Calculated properties

crystal & space group & case & functional & remark & result \\
\hline
Zn4S2SeTe & Pm, no. 6 & -0.8% uniaxial strain along [100] & DFT-PBEsol & without LO-TO splitting & top zone-centre optical mode 316 cm⁻¹ \\
Si3C & Imm2, no. 44 & -4.5% biaxial strain in the (001) plane, other dimensions held & DFT-r2SCAN & without LO-TO splitting & top zone-centre optical mode 726 cm⁻¹ \\
MgBe2SeS2 & Cc, no. 9 & +1.2% uniaxial strain along [001] & DFT-r2SCAN & - & V/N 18.0 Å³ per atom \\
K2AuH5 & I4mm & - & DFT-PBEsol & - & V/N 16.9 Å³ per atom \\
Sr2GeI6 & R-3m & - & rVV10 & - & C13 10.46 GPa; C33 22.82 GPa; C44 6.86 GPa; Poisson's ratio ν_H in the Hill approximation 0.292 \\
ScMoN3 & Ama2, no. 40 & +4.5% biaxial strain in the (100) plane & MACE-MPA-0 (machine-learned potential) & - & E_strain 19.64 meV/atom; mean in-plane normal stress in the tension-positive convention 4.403 GPa \\
Sc3Sn & P63/mmc, no. 194 & - & v2-sregTM & - & near-Fermi-level density of states (DOS, window half-width ≈ 0.2 eV) 1.720 states/eV per atom \\
Pb3Si5 & I-42m, no. 121 & - & DFT-HSE06 & - & C44 50.67 GPa; Poisson's ratio ν_H in the Hill approximation 0.223; longitudinal sound velocity v_l (polycrystalline) 4.376 km/s; aggregate shear-wave velocity V_S 2.614 km/s; θ_D from elastic constants 288.2 K \\
AlB7P8 & P3m1, no. 156 & - & PET-OMat-S (machine-learned potential) & - & V/N 12.8 Å³ per atom \\
D022 VNi3 & I4/mmm, no. 139 & +1.6% uniaxial strain along [001] & CHGNet 0.3.0 (machine-learned potential) & - & E_strain 0.536 meV/atom; axial stress under uniaxial loading (tensile positive) 1.013 GPa \\
W2GeC & P63/mmc, no. 194 & - & DFT-PBEsol & - & formation enthalpy 0.08 eV/atom \\
Pb2CdSnSe4 & R-3m, no. 166 & - & DFT-r2SCAN & - & effective mass of electrons 0.15 mₑ \\
Sr3Mg2Cu2As4 & P-3m1, no. 164 & - & DFT-HSE06 & - & formation enthalpy -1.01 eV/atom \\
TaAl & P213, no. 198 & - & DFT-HSE06 & - & near-Fermi-level density of states (DOS, window half-width ≈ 0.2 eV) 0.618 states/eV per atom \\
PtRhB2 & I-4m2, no. 119 & - & DFT-r2SCAN & - & near-Fermi-level density of states (DOS, window half-width ≈ 0.2 eV) 0.444 states/eV per atom; average v_F 5.112 10⁵ m/s \\
WTiGe2 & P-6m2, no. 187 & - & DFT-r2SCAN & - & formation enthalpy -0.09 eV/atom \\
BaSiO3 (barium metasilicate) & Pm-3m, no. 221 & on the lattice of SrSiO3 & DFT-PBEsol & without LO-TO splitting & top zone-centre optical mode 613 cm⁻¹ \\
Ga2C & P-3m1, no. 164 & on the lattice of Al2C & DFT-PBEsol & - & near-Fermi-level density of states (DOS, window half-width ≈ 0.2 eV) 0.255 states/eV per atom; average v_F 7.084 10⁵ m/s; orientationally averaged unscreened plasma frequency 6.138 eV; ab-plane unscreened plasma frequency 6.262 eV; Drude ħω_p (c-axis component) 5.881 eV; bulk resistivity × MFP, directional mean 11.96 10⁻¹⁶ Ω m² \\
Cs2Ag2Si3C & Pmm2, no. 25 & - & DFT-r2SCAN & - & Γ-point frequency of the computational cell's topmost phonon branch 1208 cm⁻¹ \\
BaRhGa3 & I4mm, no. 107 & - & DFT-r2SCAN & - & resistivity ρ at 300 K 34.5 μΩ cm \\
Mg2C3 & Pnnm & +2.25% shear strain between [001] and [010] & HISS & - & calculated lowest direct band-gap energy E_dir 3.878 eV \\
Rb2MgCdF6 & Fm-3m & - & vdW-DF-C09 & - & lowest zone-center optical phonon frequency (negative if imaginary) 64.94 cm⁻¹ \\
Ga2Si2O7 & C2/m, no. 12 & - & SevenNet-l3i5 (machine-learned potential) & - & formation enthalpy -2.29 eV/atom \\
KLiSn2Br6 & R3, no. 146 & - & DFT-PBEsol & without LO-TO splitting & top zone-centre optical mode 190 cm⁻¹ \\